| formula | symmetry | theory | remark | result |
|---|---|---|---|---|
| MnRhPtAl | F-43m | r2SCAN | doubtful: the cell is unstable against strain in DFT | bulk modulus 197 GPa |
| Ni8N | Fm-3m | HSE06 | doubtful: the cells may be in different spin or electronic states, so their differences needn't come from the stated change | density of states within about 0.2 eV of the Fermi level 0.326 states/eV per atom; spin polarisation near the Fermi level -69.08 % |